DFT results

WC gives orthorhombic LaNiIn2Si [Imm2, orthorhombic] (in the unit cell of LaPdIn2Si) an electronic DOS in a window of about ±0.2 eV centered on the Fermi energy of 0.308 states/eV per atom.
Stillinger-Weber (force field) gives rhombohedral ordered HgS0.4Se0.6 [R3m, rhombohedral] (remark: without LO-TO splitting) an ω_max(Γ) of 339 cm^-1.
GGA-PBEsol predicts that tetragonal HfTiNbAu [P4mm, tetragonal] has a lowest ω_opt(Γ) (< 0 if imaginary) of 101.8 cm^-1, a phonon resistivity ρph perpendicular to c at T = 300 K of 24.02 μΩ·cm, an e-ph resistivity at 300 K (I ∥ c) of 34.41 μΩ·cm, an electron-phonon interaction constant lambda of 0.598 and an electron mean free path (EMFP) at 300 K of 3.429 nm.
PET-OMAD-S (machine-learned potential) gives Pt2Cu5Ni [I4/mmm] (+2% biaxial strain in the (100) plane) an atomic volume of 12.5 Å^3/atom.
rVV10 predicts that trigonal HfPtS4 [P-3m1, trigonal] (biaxially strained by +2% in the (0001) plane, cell otherwise fixed) (remark: without LO-TO splitting) has an ω_max(Γ) of 311 cm^-1.
r²SCAN gives monoclinic Ga2SbTe2Se2 [Cm, monoclinic] (remark: doubtful: the cell and its end members may not have kept one structure) a mixing energy relative to Ga2SbSe4 and Ga2SbTe4 in the I4/m structure of 9.799 meV per atom.
LDA gives VRu2Ga [Fm-3m] (remark: without LO-TO splitting) an ω_max(Γ) of 254 cm^-1.
r²SCAN predicts that orthorhombic Pt2Pd2Hg [Immm, orthorhombic] has an atomic volume of 16.0 Å^3/atom.
WC predicts that LiK2BiBr6 [R3] (remark: without LO-TO splitting) has an ω_max(Γ) of 235 cm^-1.
r²SCAN gives Lu3O4Br [P4/mmm] a lowest ω_opt(Γ) (< 0 if imaginary) of -48.27 cm^-1, a mean electronic dielectric constant ε∞ of 4.152, a static refractive index n(0) averaged over directions of 2.038 and a refractive index difference ne − no of -0.172.
N12 gives trigonal Ga4B2As3Sb3 [P3m1, trigonal] an atomic volume of 22.3 Å^3/atom.
PET-OMat-S (machine-learned potential) predicts that TaAgCo4 [F-43m] (on the lattice of TaRhCo4) has a lowest ω_opt(Γ) (< 0 if imaginary) of 127.5 cm^-1.
GGA-PBEsol gives orthorhombic ordered Cd0.2Zn0.8S0.2Te0.8 [Imm2, orthorhombic] a bulk modulus B of 52 GPa.
r²SCAN predicts that MgZnGeS4 [I-4] has a density of 3.162 g/cm³, an average nearest-neighbor distance of 2.278 angstrom, a lattice parameter along the a axis of 5.407 angstrom, a lattice constant c of 10.44 angstrom and a ⟨d⟩ from the Mg site to its 4 NNs of 2.467 angstrom.
r2SCAN+rVV10 gives Ni2SnO4 [Fd-3m] (remark: not the ground state) an atomic volume of 11.0 Å^3/atom.
PET-MAD-S 1.6 (machine-learned potential) predicts that orthorhombic SrYAgSe3 [Cmcm, orthorhombic] has an E_form of -1.75 eV per atom.
r²SCAN predicts that triclinic CdHg5S2Se4 [P1, triclinic] (+0.5% biaxial strain parallel to (001)) has an energy relative to the unstrained structure of 0.311 meV per atom and a ⟨σ∥⟩ (tension positive) of 0.351 GPa.
HISS gives Ta3Cu2 [I4/mmm] an electronic DOS in a window of about ±0.2 eV centered on the Fermi energy of 0.389 states/eV per atom.
GGA-PBEsol predicts that Zn2BiSbO6 [R-3] has an elastic stiffness constant C13 of 96.24 GPa, an elastic stiffness constant C33 of 164.4 GPa, an elastic stiffness constant C44 of 53.07 GPa, a ν_VRH of 0.332, a vL (polycrystal) of 5.449 km/s and a speed of sound (shear waves, polycrystal) of 2.733 km/s.
WC predicts that orthorhombic Ti3C [Immm, orthorhombic] has an electronic DOS in a window of about ±0.2 eV centered on the Fermi energy of 0.948 states/eV per atom and a mean Fermi speed of 2.220 10⁵ m/s.
r2SCAN+D4 predicts that rhombohedral ordered Ba0.8Sr0.2Te [R-3m, rhombohedral] (+1.2% strain applied along the [0001] axis) has a calculated bandgap energy of 1.98 eV.
GGA-PBEsol predicts that monoclinic ordered HgS0.25Se0.5Te0.25 [P2/m, monoclinic] has an atomic volume of 23.3 Å^3/atom.
r²SCAN predicts that Sc2TiGaC [P4/mmm] has a lowest ω_opt(Γ) (< 0 if imaginary) of 125.8 cm^-1.
r²SCAN predicts that InAl3N2Sb2 [R3m] has an atomic volume of 20.2 Å^3/atom.